Simulation summary

Q: What does DFT-PBEsol give for a (11-20)-oriented InGaTe surface (space group P3m1) (10.4 Å thick)?
A: The surface energy per unit area is 0.4 J m⁻².

Task: estimate the DFT-PBEsol result for a (100)-oriented Ca2ZrO4 surface (space group Pbam) (5.7 Å thick).
Answer: surface energy per unit area 1.4 J m⁻²

Task: estimate the HISS result for a (010)-oriented In2Ga2STe5 surface (space group Cm) (6.2 Å thick) (remark: doubtful: it includes the strain energy of another functional's geometry).
Answer: surface energy per unit area 0.3 J m⁻²

Task: estimate the DFT (LDA) result for the (010) surface of Cd4ZnS4Te (space group Imm2) (8.3 Å film) (remark: doubtful: it includes the strain energy of another functional's geometry).
Answer: surface energy per unit area 0.4 J m⁻²

Q: What does DFT (LDA) give for the (10-10) surface of Ni6Ge2Si (space group P-62m) (22.2 Å film) (remark: doubtful: it includes the strain energy of another functional's geometry)?
A: The surface energy per unit area is 2.2 J m⁻².

Task: estimate the DFT-PBEsol result for the (101) surface of Y3Ge2 (space group P4/mbm) (5.5 Å film).
Answer: surface energy per unit area 1.5 J m⁻²

Task: estimate the DFT-PBEsol result for a (100)-oriented gallium antimonide surface (space group I-4m2) (8.2 Å thick).
Answer: surface energy per unit area 0.5 J m⁻²

Q: What does DFT-PBEsol give for the (100) surface of SrB2C2 (space group P4/mbm) (10.8 Å film)?
A: The surface energy per unit area is 2.1 J m⁻².

Q: What does DFT-HSE06 give for the (110) surface of Y4NbN5 (space group I4) (15.8 Å film) (remark: doubtful: it includes the strain energy of another functional's geometry)?
A: The surface energy per unit area is 1.7 J m⁻².

Q: What does rev-vdW-DF2 give for a (100)-oriented CsCdInP2 surface (space group C2/m) (13.7 Å thick) (remark: doubtful: it includes the strain energy of another functional's geometry)?
A: The surface energy per unit area is 0.3 J m⁻².

Q: What does DFT-HSE06 give for the (010) surface of PbSnSSe (space group Cm) (10.6 Å film)?
A: The surface energy per unit area is 0.3 J m⁻².

Q: What does HSEsol give for a (10-10)-oriented ScV2B6 surface (space group P6/mmm) (18.1 Å thick) (remark: doubtful: it includes the strain energy of another functional's geometry)?
A: The surface energy per unit area is 4.4 J m⁻².

Task: estimate the DFT-r2SCAN result for the (311) surface of L12 TiPt3 (space group Pm-3m) (3.5 Å film).
Answer: surface energy per unit area 2.3 J m⁻²

Q: What does DFT-PBEsol give for a (001)-oriented perovskite SrIrO3 surface (8.3 Å thick)?
A: The surface energy per unit area is 1.3 J m⁻².

Task: estimate the r2SCAN+rVV10 result for a (11-20)-oriented LuScO2 surface (space group R-3m) (3.5 Å thick).
Answer: surface energy per unit area 1.3 J m⁻²

Q: What does DFT-HSE06 give for the (110) surface of RbAlO2 (space group I-42d) (7.9 Å film)?
A: The surface energy per unit area is 1.2 J m⁻².

Q: What does optB88-vdW give for a (110)-oriented Sc2IrCo surface (space group Fm-3m) (11.1 Å thick) (remark: doubtful: it includes the strain energy of another functional's geometry)?
A: The surface energy per unit area is 2.2 J m⁻².

Task: estimate the TM result for the (010) surface of LaPd2Sn2 (space group C2/m) (10.2 Å film) (remark: doubtful: it includes the strain energy of another functional's geometry).
Answer: surface energy per unit area 1.4 J m⁻²

Q: What does DFT-r2SCAN give for a (010)-oriented Co5NiGa6 surface (space group Cmmm) (6.0 Å thick) (remark: doubtful: it includes the strain energy of another functional's geometry)?
A: The surface energy per unit area is 1.6 J m⁻².

Q: What does BLYP give for a (010)-oriented double perovskite Sr2InReO6 surface (11.5 Å thick) (remark: doubtful: it includes the strain energy of another functional's geometry)?
A: The surface energy per unit area is 1.0 J m⁻².

Q: What does DFT-PBEsol give for a (100)-oriented InPS2Se2 surface (space group C2) (11.8 Å thick)?
A: The surface energy per unit area is 0.3 J m⁻².

Task: estimate the HSE03 result for the (100) surface of MgLaIrSi2 (space group I-4m2) (8.2 Å film) (remark: doubtful: it includes the strain energy of another functional's geometry).
Answer: surface energy per unit area 1.4 J m⁻²

Q: What does MS0 give for a (100)-oriented In5GaP6 surface (space group C2) (6.2 Å thick) (remark: doubtful: it includes the strain energy of another functional's geometry)?
A: The surface energy per unit area is 0.8 J m⁻².

Q: What does DFT-PBEsol give for a (11-20)-oriented La2GaAl2Ge surface (space group P-6m2) (8.6 Å thick)?
A: The surface energy per unit area is 1.3 J m⁻².